Computed values

When manganese substituting for scandium in monoclinic ordered Sc$_{0.125}$Al$_{0.875}$N (space group Cm) (an ordered alloy, in the growth that favours it most, with chemical potentials relative to the elements of -0.43 eV for Mn and -3.33 eV for Sc) is calculated with r²SCAN with HSE06 band edges (remark: the host itself is unstable; the chemical potentials are unsure; the defect may not keep this charge in a larger cell; an unsure finite-size correction; not checked against measurements), the energy of formation for net charge +3 with the electron chemical potential at the VBM is -2.61 eV.
We ran HSE06 on germanium substituting for silicon adjacent to hafnium substituting for silicon in β-Si$_3$N$_4$ (charge -1, spin 1/2, about C1 symmetry, nucleus: Ge with 4 N at 1.79 to 1.83 Å, part of the defect, 3.33 Å from the atom with the most spin) (remark: this charge is never the stable one; the isotropic part lacks core polarization) and found that its ⁷³Ge Fermi contact hyperfine interaction is -0.01 MHz and its ⁷³Ge axial hyperfine parameter b (defined by A∥ = a + 2b) is -0.11 MHz.
We ran r²SCAN on an O atom (bonded to 3 Ga; 3.64 Å from the defect) at an O vacancy (charge +2; the missing O was bonded to 1 In, 2 Ga and 1 Zn; nearest metals Ga at 1.9 Å, Zn at 2.2 Å, In at 2.3 Å, Ga at 2.4 Å and Ga at 3.5 Å) in a-In–Ga–Zn–O with cation ratio In:Ga:Zn = 1:4:1 (remark: such values missed their lab check; a learned potential made the glass; includes a lasting rearrangement of the glass) and found that its ¹⁷O QCC (C_Q) is 4.91 MHz and its η$_Q$ is 0.40.
When a surface O atom (bonded to H and Si, and to Mg of the adsorbate; level with the adsorbate-free surface's top heavy atom; one of 2 alike) beside the adsorbed product of the step O-Mg(C5H5)* + O3 → O-Mg(C5H5O3)* (earlier: MgCp2 binds at O-H and loses Cp as CpH) on α-cristobalite SiO2(101) with 4.9 single silanols per nm² (coverage 0.61 per nm²) is calculated with r²SCAN+rVV10 (remark: the product may have lower forms), the bond distance R(O–H) is 0.96 Å, the bond distance R(O–Si) is 1.64 Å and the O–Mg bond length to the adsorbate is 2.33 Å.
We ran r²SCAN molecular dynamics on a recoiling Ga atom in ordered In$_{0.5}$Ga$_{0.5}$As (CuAu-ordered zinc blende structure, bonded to 4 As, 144-atom cell at 0 K, kicked along [-0.41 -1 -0.02], 41° from pointing at a bonded neighbour, on a line that passes 1.3 Å from the As atom 4.7 Å ahead) (remark: not checked against measurements; the atoms were still rearranging at a trajectory's end; from the kinematics of one head-on collision with a free atom) and found that its threshold H ion energy for any lasting displacement damage is 422 eV, its threshold He ion energy for any lasting displacement damage is 115 eV, its threshold B ion energy for any lasting displacement damage is 51.0 eV, its threshold F ion energy for any lasting displacement damage is 35.2 eV, its threshold Ar ion energy for any lasting displacement damage is 25.6 eV and its threshold As ion energy for any lasting displacement damage is 23.7 eV.
We ran HSE06 on In on Hf's site next to Lu on Hf's site in monoclinic HfO2 (space group P21/c) (charge -1, spin 1/2, about C1 symmetry, nucleus: O with 2 Hf at 2.01 to 2.03 Å and 1 Lu at 2.25 Å, 2.79 Å from the atom with the most spin) (remark: this charge is never the stable one) and found that its ¹⁷O Fermi contact term is -2.90 MHz, its ¹⁷O dipolar hyperfine coupling T (A∥ = a$_{iso}$ + 2T) is -4.17 MHz, its nuclear quadrupole coupling constant of ¹⁷O is 1.04 MHz, its quadrupolar asymmetry parameter η$_Q$ is 0.48, its ∫(ρ↑ − ρ↓) dV over the atom's Voronoi cell is 0.022 electrons and its PAW-sphere s spin population of the atom is 0.001 electrons.
We ran r²SCAN on an O atom (bonded to 3 In and 1 Zn at 2.04 to 2.21 Å) in amorphous ternary oxide containing indium and zinc in a mole ratio of 2 to 1 (defect-free, quenched sample 8) (remark: such values missed their lab check; a learned potential made the glass) and found that its ¹⁷O QCC (C_Q) is -2.44 MHz and its η$_Q$ is 0.74.
When the reaction Al(CH3)2Cl* → Al(CH3)Cl* + CH3* on Al/Ni-terminated NiAl(110) precovered with 3.0 Me-amd per nm² (1.64 nm² cell, Me-amd: N,N'-dimethylacetamidinate) is calculated with r²SCAN+rVV10//rev-vdW-DF2 (remark: the same calculation in rev-vdW-DF2 missed its lab check on clean surfaces' barriers; any barrier to entering the layer is left out), the E$_{TS}$ − E(gas-phase reactant) is -0.14 eV.